Simulation summary

| formula | case | theory | remark | result |
|---|---|---|---|---|
| surface decomposition of SiCl₃N(CH₃)₂* to SiCl₂N(CH₃)₂* + Cl* on the Si termination of CoSi₂(111) | - | r²SCAN+rVV10//rev-vdW-DF2 | not checked against measurements | reaction energy at infinite separation of the adsorbed species -1.38 eV |
| MFM capacitor at V = 0 (film: Pca21 Hf₀.₅Zr₀.₅O₂ (001), both electrodes: TiN (111) with Ti termination) | 8 cation planes thick, ordered alloy, rock-salt TiN strained to fit the film, abrupt single-domain model, polarization counted from cubic fluorite, polarized from bottom to top, with one O vacancy between cation planes 1 and 2 from the bottom, on a site that is threefold in the bulk, one per 79 Å², neutral cell, planes counted from the interface that the polarization points away from | r²SCAN+rVV10 | not checked against measurements; the film became distorted at an interface | defect-induced band-edge shift in cation plane 7 (referenced to EF) 0.00 eV; defect-induced band-edge shift in cation plane 8 (referenced to EF) 0.00 eV |
| aqueous-phase Si–N bond scission via acidic hydrolysis with H₃O⁺ at the Si(NH₂)₂-NH site of a Si(NH₂)₂NH(SiH₂NH)₂ ring cluster representing silicon nitride | 1 M etchant, 3 more waters treated explicitly, associative channel, distinct from the lowest-lying path found | ωB97M-V/SMD//B3LYP-D4 | this method missed its lab check; ωB97M-V's Si-N barriers are far below those from measured etch rates | ΔG‡ at 25 °C (maximum rise in G from the reactants or any prior minimum) 37.2 kJ/mol |
| amorphous SiO2 with 4.1 OH per nm² | reaction O-H* + AlCl3 → O-AlCl2* + HCl, 1.45 nm² cell, gas at 10 Pa | transition-state theory on optB88-vdW//r²SCAN+rVV10 | r2SCAN+rVV10 missed its lab check on sticking probabilities; one patch of a glass that a learned potential made; the slab has a lower form | log10 of the rate constant of the reverse reaction in s⁻¹ at 250 °C 12.0; log10 of the reaction probability at 250 °C 0.0 |
| gas-phase dissociative electron attachment e⁻ + MgH(OMe) → Mg(OMe)⁻ + H | - | B2GP-PLYP-D3(BJ)//ωB97X-D3(BJ) | not checked against measurements | minimum energy thermochemically required for the reaction at 0 K 1.76 eV |
| parallel bilayer InSe with AbbA BccB stacking | strain: +4% biaxial, stacking order: bottom → top, anions: uppercase | LDA | not checked against measurements | Ev vs. top-surface vacuum level -5.629 eV; conduction band edge with respect to the vacuum level above the slab -5.189 eV |
| +2 charged peroxide defect (self-trapped holes) in amorphous indium gallium zinc oxide (In:Ga:Zn = 2:1:1) | on atoms no more than a few Å from an O site at the VB top that originally had one Zn–O bond of 1.92 Å and In–O bonds of 2.06 and 2.13 Å | HISS | a learned potential made the glass; not checked against measurements, and a related check on crystals missed; one site in one model | charge-state transition level (+2/0) under the CBM 1.97 eV; charge-state transition level (+2/0) referenced to the VBM 1.26 eV |
| wurtzite AlN(0001) capacitor with shorted VN(001) electrodes | 8 cation layers thick, rock-salt VN strained to match the film, abrupt interfaces, single domain | PBEsol on r²SCAN+rVV10 geometries | the same calculation in r2SCAN+rVV10 missed its lab check; the electrode is strained by up to 7.3%; an electrode reconstructed; sensitive to spin; includes any change in the interface's bonding | change in electron Schottky barrier height on polarization reversal (P away from minus toward the electrode) -0.13 eV |